DFT results

[HSE06] NdCu2O4 [C2/c] (remark: 4f levels left out): calculated least direct gap = 1.86 eV